Calculated properties

1. Ti3IrSi4 (Pm): DFT (PBE) (remark: doubtful: it includes the strain energy of another functional's geometry) formation energy -0.61 eV/atom
2. CrMoN2 (P63/mmc): DFT (PBEsol) (remark: doubtful) formation energy -0.66 eV/atom
3. Pd$_{5}$Mg$_{3}$ (Pbam): DFT (PBE) formation energy -0.64 eV/atom
4. InGa5P6 (Cm): DFT (PBEsol) formation energy -0.35 eV/atom
5. WMoO$_{6}$ (P2$_{1}$/m): DFT (PBE) (remark: doubtful: it includes the strain energy of another functional's geometry) formation energy -1.99 eV/atom
6. CoAg (Pm-3m): r2SCAN meta-GGA (remark: doubtful: it includes the strain energy of another functional's geometry) formation energy 0.59 eV/atom
7. NaCr$_{4}$Co$_{3}$O$_{12}$ (Im-3): PBE+U formation energy -1.81 eV/atom
8. AgF$_{2}$, ultrathin sheet: DFT (PBEsol) formation energy -1.04 eV/atom
9. Hg$_{2}$SSe (P3m1): PBE+D3 formation energy -0.19 eV/atom
10. GeSiO$_{4}$ (C2): DFT (PBE) formation energy -2.10 eV/atom
11. Nb$_{2}$AsP (Imm2): WC (remark: doubtful: it includes the strain energy of another functional's geometry) formation energy -0.89 eV/atom
12. Sc$_{2}$GaN$_{3}$ (C2/m): DFT (PBEsol) formation energy -1.41 eV/atom
13. ZrTiC$_{2}$ (P-6m2): PET-OMAD-S (machine-learned potential) formation energy -0.77 eV/atom
14. TbNiSb (F-43m): PET-OMat-S (machine-learned potential) formation energy -0.90 eV/atom
15. NiAs-type MoN (P63/mmc): PBE+D3(BJ) formation energy -0.52 eV/atom [experiment: MoN (phase not stated): formation enthalpy = -17 kcal/mol]
16. Au$_{3}$InSn (P2/m): DFT (PBE) formation energy -0.08 eV/atom
17. WMoS2Te2 (P-6m2): rev-vdW-DF2 formation energy -0.47 eV/atom
18. GeC (P6$_{3}$/mmc): DFT (PBEsol) formation energy 1.29 eV/atom
19. Li$_{5}$TaS$_{5}$ (C2/m): DFT (PBE) formation energy -1.17 eV/atom
20. Al$_{4}$AsSb$_{3}$ (P-43m): r2SCAN meta-GGA formation energy -0.34 eV/atom
21. Si$_{9}$C (Cm): r2SCAN meta-GGA (remark: doubtful: it includes the strain energy of another functional's geometry) formation energy 0.11 eV/atom
22. HfZrSe$_{4}$ (P2$_{1}$/c): DFT (PBEsol) formation energy -1.20 eV/atom
23. WSiC$_{2}$ (P-4m2): DFT (PBE) (remark: doubtful: it includes the strain energy of another functional's geometry) formation energy 0.44 eV/atom
24. AgAl$_{2}$S$_{4}$ (I4/mmm): PET-OMat-S (machine-learned potential) formation energy -0.04 eV/atom
25. SbAlP2 (R3m): r2SCAN meta-GGA (remark: doubtful: it includes the strain energy of another functional's geometry) formation energy -0.12 eV/atom
26. ScCd$_{4}$ (I4/m): DFT (PBEsol) formation energy -0.13 eV/atom
27. GeBi$_{2}$STe$_{3}$, ultrathin sheet: DFT-LDA formation energy -0.19 eV/atom
28. In$_{3}$Ga (Cmmm): DFT (PBEsol) formation energy 0.03 eV/atom
29. RhNiAl$_{2}$ (P4/mmm): PET-OMat-S (machine-learned potential) formation energy -0.85 eV/atom
30. ZrSn$_{3}$Se$_{8}$ (P-3m1): rev-vdW-DF2 formation energy -0.57 eV/atom
31. BaMg$_{2}$P$_{2}$ (P-3m1): PET-OMat-S (machine-learned potential) formation energy -0.94 eV/atom
32. CoFe3B2 (Fmm2): DFT (PBE) formation energy -0.30 eV/atom